Simulation summary

Within r²SCAN+rVV10, La2AgSnSe5 (Cmc21) is found to have a DOS at EF with SOC of 0.34 per eV per atom.
PdRhP (F4̄3m, #216) was studied in r²SCAN, where its ħω_p equals 5.41 eV, its rms electron group velocity at EF equals 5.48 ×10⁵ m/s and its bulk resistivity × electron mean free path equals 11.4 ×10⁻¹⁶ Ω m².
HgPd₅As (P4/mmm, #123) was studied in r²SCAN, where its CIE L* equals 82, its a* equals 0.00, its CIE b* equals 4 and its CIELAB chroma equals 4.
Within r²SCAN, AlCu₄Ca₂Si₃ (P4̄m2, #115) is found to have a mean atoms-in-molecules (AIM) charge on Ca of 1.38 e, a mean atoms-in-molecules (AIM) charge on Cu of -0.72 e, a mean atoms-in-molecules (AIM) charge on Al of 1.48 e and a mean atoms-in-molecules (AIM) charge on Si of -0.45 e.
Ba2AgIn4Sn3 (P-4m2) was studied in r²SCAN, where its unscreened intraband plasma energy equals 3.12 eV, its lowest of the three principal unscreened plasma energies equals 1.21 eV, its energy of the lowest-lying plasmon equals 10.71 eV, its plasmonic quality factor −ε1/ε2 at 633 nm equals 0.01, its αs (opaque sample) equals 39 % and its visible light transmittance of a 10 nm film equals 20 %.
CoCaF₄ (I4₁/a, #88) was studied in r²SCAN+U, where its Néel temperature equals 5.0 K, its magnetic ordering temperature in the mean-field approximation equals 7.4 K, its θCW equals -8.0 K, its spin-wave bandwidth equals 1.3 meV, its maximum magnon velocity equals 0.55 km s⁻¹ and its velocity of the slowest spin waves equals 0.42 km s⁻¹.
AgAu7Ga2 (I4/mmm) was studied in r²SCAN, where its average volume of silver atoms by Bader partitioning equals 15.5 Å³, its average volume of gold atoms by Bader partitioning equals 20.5 Å³ and its average volume of gallium atoms by Bader partitioning equals 11.5 Å³.
ThY₃Li₄S₈ (R3̄m, #166) was studied in r²SCAN, where its worst-axis resistivity scaling figure of merit ρ0 × λ equals 43.3 ×10⁻¹⁶ Ω m².
Within r²SCAN, ZrTi2Zn9 (R-3m) is found to have a worst-axis resistivity scaling figure of merit ρ0 × λ of 27.1 ×10⁻¹⁶ Ω m².
C10H16N6S (P-1) was studied in r²SCAN+rVV10, where its electron DOS effective mass equals 11 m₀, its CB effective density of states at 300 K equals 9.6e+20 cm^-3, its energy of the next conduction band above the lowest one equals 0.00 eV, its valence-band hole effective mass equals 20 m₀, its hole DOS mass mdh equals 12 m₀ and its effective DOS Nv (T = 300 K) equals 1e+21 cm^-3.
HgK₂GeBr₆ (R3, #146) was studied in r²SCAN+rVV10, where its occupation n_4p per Ge atom equals 1.7, its occupation n_4p per Br atom equals 5.5 and its VBM-referenced center of mass of the occupied Br 4p partial DOS equals -2.33 eV.
Within r²SCAN, SnGaAu₂Sr (I4̄m2, #119) is found to have a DOS(EF) of 0.40 per eV per atom.
Within r²SCAN, RbH₃Cl₄ (R3̄c, #167) is found to have an enthalpy of formation of -1.03 eV per atom.
Within r²SCAN, V2Co (P42/mnm) is found to have a maximum sphere-projected spin moment of 0.88 μB, a mean spin-splitting energy over the uppermost 1 eV of the occupied bands of 0.021 eV, an average spin splitting within 1 eV above the conduction band minimum of 0.019 eV and an energy difference E_non-AM − EAM between the most stable non-altermagnetic and altermagnetic orders of 1.9 meV per magnetic atom.
Y₄SiTe₃ (P2/c, #13) was studied in HSE06, where its calculated band-gap energy (incl. SOC) equals 0.00 eV.
TiHg₃O₂F₆ (R3̄m, #166) was studied in HSE06, where its calculated energy gap equals 2.56 eV.
SnAuNi₂ (Pmmn, #59) was studied in r²SCAN, where its dip position in the reflection spectrum equals 480 nm and its reflectivity at the dip equals 41 %.
Within r²SCAN, PtRhYSi₂ (P4/nmm, #129) is found to have an interband contribution to ε2 at 3 eV of 11 and an interband contribution to ε2 at 5 eV of 8.0.
AuCu₉Pt₂ (P4/mmm, #123) was studied in r²SCAN, where its cell volume per atom equals 12.7 A^3/atom.
Within r²SCAN, Ga₉Rh₂Ca₃ (Immm, #71) is found to have an interband contribution to ε2 at 3 eV of 15 and an interband contribution to ε2 at 5 eV of 7.9.
Within r²SCAN, HfTiFeCo (F-43m) is found to have an interband contribution to ε2 at 3 eV of 17 and an interband contribution to ε2 at 5 eV of 11.
SnRbCsCl₆ (P312, #149) was studied in r²SCAN+rVV10 shifted to the HSE06 gap, where its direct absorption onset at α = 1 μm⁻¹ equals 4.60 eV, its calculated onset energy in excess of the band gap Eg equals 0.23 eV, its direct absorption onset at α = 10 μm⁻¹ equals 4.96 eV, its absorption coefficient at 589 nm from direct transitions equals 0.00 per μm and its ideal PCE at 0.5 μm absorber thickness (direct transitions only) equals 0.0 %.
Within r²SCAN, Ni9InSi2 (P4/mmm) is found to have an interband contribution to ε2 at 3 eV of 9.1 and an interband contribution to ε2 at 5 eV of 8.3.
Al₂₀V₂Er (Fd3̄m, #227) was studied in r²SCAN, where its elastic stiffness C11 equals 179 GPa, its elastic stiffness C12 equals 63.5 GPa and its elastic stiffness C44 equals 70.4 GPa.